{"compound": "monoclinic HfO₂", "system": "Pb replacing Hf (Pb(Hf)), charge +1, spin 1/2, about C1 symmetry, nucleus: Hf with 7 O at 2.04 to 2.21 Å, 2.14 Å from the atom with the most spin", "method": "HSE06", "remark": "the isotropic part lacks core polarization", "¹⁷⁷Hf isotropic hyperfine parameter a_iso [MHz]": -18.6, "axial part (A∥ − A_iso)/2 of the ¹⁷⁷Hf hyperfine tensor [MHz]": -0.76}
{"compound": "alpha-Al2O3", "space_group": "R-3c", "system": "Hf on Al's site next to a vacancy of Al, charge +1, spin 3/2, about C1 symmetry, nucleus: Hf with 6 O at 1.92 to 2.25 Å, part of the defect, 4.34 Å from the atom with the most spin", "method": "DD-PBE0 on HSE06 geometries", "remark": "the ground state is unsure; the isotropic part lacks core polarization", "¹⁷⁷Hf isotropic hyperfine parameter a_iso [MHz]": -0.44, "axial part (A∥ − A_iso)/2 of the ¹⁷⁷Hf hyperfine tensor [MHz]": 0.04}
{"compound": "ordered Hf₀.₅Zr₀.₅O₂", "space_group": "Pc", "system": "Mn replacing Hf (Mn(Hf)), polar orthorhombic phase, Hf and Zr in alternate (001) planes, charge -1, spin 2, about C1 symmetry, nucleus: Hf with 7 O at 2.04 to 2.28 Å, 3.69 Å from the atom with the most spin, mean of 2 alike", "method": "r²SCAN on HSE06 geometries", "remark": "hardly checked against measurements for such a metal; the isotropic part lacks core polarization", "¹⁷⁷Hf isotropic hyperfine parameter a_iso [MHz]": 0.66, "axial part (A∥ − A_iso)/2 of the ¹⁷⁷Hf hyperfine tensor [MHz]": 0.12}
{"compound": "wurtzite AlN", "space_group": "P63mc", "system": "Hf on Al's site next to Zr on Al's site, charge 0, spin 1, about Cs symmetry, nucleus: Hf with 5 N at 2.05 to 2.88 Å, part of the defect, 2.84 Å from the atom with the most spin", "method": "HSE06", "remark": "hardly checked against measurements for such a metal; the ground state is unsure; the orbital term is left out, and may be large; the isotropic part lacks core polarization", "¹⁷⁷Hf isotropic hyperfine parameter a_iso [MHz]": 15.4, "axial part (A∥ − A_iso)/2 of the ¹⁷⁷Hf hyperfine tensor [MHz]": -5.67}
{"compound": "hafnon (HfSiO₄)", "system": "Mn replacing Hf (Mn(Hf)), charge -1, spin 2, about C2v symmetry, nucleus: Hf with 8 O at 2.01 to 2.28 Å, 3.64 Å from the atom with the most spin, mean of 2 alike", "method": "DD-PBE0 on HSE06 geometries", "remark": "hardly checked against measurements for such a metal; the isotropic part lacks core polarization", "¹⁷⁷Hf isotropic hyperfine parameter a_iso [MHz]": 0.61, "axial part (A∥ − A_iso)/2 of the ¹⁷⁷Hf hyperfine tensor [MHz]": 0.12}